Computed values

Ti on Si sites of the (011) twin boundary in the C54 polymorph of TiSi2, 3.53 solutes/nm², a < b < c setting by DFT-r2SCAN → minimum Ti-Si internuclear distance 2.47 Å, smallest distance between two Ti atoms 2.60 Å, Bader charge of the Ti solute 0.96 e, GB expansion along the plane normal, referenced to the clean GB 0.16 Å